Simulation summary

formula; functional; remark; edge-diffusion jump rate per path along the base of the step at 25 °C [s⁻¹]; edge-diffusion jump rate per path along the base of the step at 100 °C [s⁻¹]; edge-diffusion jump rate per path along the base of the step at 250 °C [s⁻¹]; edge-diffusion jump rate per path along the base of the step at 400 °C [s⁻¹]
single Mg adatom at a type-A step edge (square microfacet) of Ag(111); transition-state theory on r2SCAN+rVV10; this method missed its lab check on barriers; 6.1e+08; 3.6e+09; 2.8e+10; 8.5e+10